Calculated properties

| compound | system | theory | remark | change in apparent activation energy relative to the clean surface, both measured from the gas phase [eV] |
|---|---|---|---|---|
| the reaction MoOF4* + Al* → MoOF3* + AlF* on Mo(110) precovered with 14.3 Al per nm² | 1.12 nm² cell | optB88-vdW//rev-vdW-DF2 | the same calculation in rev-vdW-DF2 missed its lab check on clean surfaces' barriers; the saddle has no imaginary mode on a rigid slab | 1.10 |
| reaction Ru(cymene)(chd)* + O* → Ru(cyclo[C(C(CH3)2)CHCHC(CH3)CHCH])(chd)* + OH* on Ru(0001) precovered with 7.5 O per nm² | 1.59 nm² cell, chd: 1,3-cyclohexadiene, cymene: p-cymene | r2SCAN+rVV10//rev-vdW-DF2 | the same calculation in rev-vdW-DF2 missed its lab check on clean surfaces' barriers; it binds differently on the clean surface; the clean surface's cell may differ in width | 1.05 |
| reaction Ir(EtCp)(cod)* → Ir(cod)* + (EtCp)* on Ir(111) precovered with 5.6 CO per nm² | 1.61 nm² cell, cod: 1,5-cyclooctadiene | r2SCAN+rVV10//rev-vdW-DF2 | the same calculation in rev-vdW-DF2 missed its lab check on clean surfaces' barriers; the barrier may be too high, as the path starts above the reactants' lowest state; DFT didn't follow the whole path; the clean surface's value is doubtful | 0.25 |
| dissociation of adsorbed SiCl$_4$ into adsorbed SiCl$_3$ and Cl on Br-covered, Si-terminated tetragonal MoSi$_2$(112) (6.5 Br nm⁻²) | 1.24 nm² cell | r2SCAN+rVV10//rev-vdW-DF2 | the same calculation in rev-vdW-DF2 missed its lab check on clean surfaces' barriers; the layer has a lower arrangement that the search missed; the surface itself rearranges; the layer rearranges into a higher form than its reference, and a lower one may exist; it binds differently on the clean surface | 1.10 |
| reaction Rh(acac)(cod)* → Rh(cyclo[CH2CH2CHCHCH2CHCHCH])(acac)* + H* on Rh(111) precovered with 15.9 Zn per nm² | 1.57 nm² cell, acac: acetylacetonate, cod: 1,5-cyclooctadiene | RPBE//rev-vdW-DF2 | it binds differently on the clean surface | 1.59 |
| dissociation of adsorbed Co(CO)$_3$(NO) into adsorbed Co(CO)$_3$ and NO on Si-terminated CoSi$_2$(111) with 5.4 preadsorbed Co atoms per nm² | 1.12 nm² cell | rev-vdW-DF2 | this method missed its lab check on clean surfaces' barriers; the clean surface's value is doubtful; it binds differently on the clean surface | -2.10 |
| splitting of surface-bound SiH$_2$I$_2$ into adsorbed SiHI$_2$ and one hydrogen adatom on the silicon-terminated (10$\bar{1}$2) face of TaSi$_2$ precovered with 15.7 fluorine atoms per square nanometer | 1.53 nm² cell | rev-vdW-DF2 | this method missed its lab check on clean surfaces' barriers; the layer has a lower arrangement that the search missed; the surface itself rearranges; the layer rearranges into a lower form than its reference; the search may have missed a lower arrangement of the layer; may include a further rebuilding of the surface; it binds differently on the clean surface; the clean surface's value is doubtful | 1.81 |
| dissociation of adsorbed Ir(PF$_3$) into adsorbed Ir and adsorbed PF$_3$ on Si-terminated IrSi(011) (axes b < a < c) precovered with 16.5 Si atoms/nm² | 1.57 nm² cell | r2SCAN+rVV10//rev-vdW-DF2 | the same calculation in rev-vdW-DF2 missed its lab check on clean surfaces' barriers; the surface itself rearranges; only an estimate, as no saddle converged; it binds differently on the clean surface | -1.72 |
| the reaction SiH2Cl2* → SiH2Cl* + Cl* on Co/Si-terminated CoSi(100) precovered with 1.9 (Cp) per nm² | 1.56 nm² cell | r2SCAN+rVV10//rev-vdW-DF2 | the same calculation in rev-vdW-DF2 missed its lab check on clean surfaces' barriers; the barrier may be too high, as the path starts above the reactants' lowest state; the slab's lower magnetic state isn't used; the clean surface's value is doubtful; the clean surface's cell may differ in width | -0.14 |
| splitting of surface-bound TaF$_5$ into adsorbed TaF$_4$ and one fluorine adatom on the aluminum-terminated (110) face of Al$_3$Ta precovered with 17.2 hydrogen atoms per square nanometer | 1.4 nm² cell | rev-vdW-DF2 | this method missed its lab check on clean surfaces' barriers; the surface itself rearranges; the search may have missed a lower arrangement of the layer; may include a further rebuilding of the surface; it binds differently on the clean surface | 1.39 |
| reaction AlH(CH3)2* → AlH(CH3)* + CH3* on Al-terminated RuAl(100) precovered with 2.5 Me-amd per nm² | 1.61 nm² cell, Me-amd: N,N'-dimethylacetamidinate | RPBE//rev-vdW-DF2 | the clean surface's cell may differ in width | 1.32 |
| splitting of surface-bound SiH$_2$I$_2$ into adsorbed SiH$_2$I and one iodine adatom on the silicon-terminated (111) face of NiSi$_2$ precovered with 15.6 nickel atoms per square nanometer | 1.15 nm² cell | optB88-vdW//rev-vdW-DF2 | the same calculation in rev-vdW-DF2 missed its lab check on clean surfaces' barriers; it binds differently on the clean surface | -1.95 |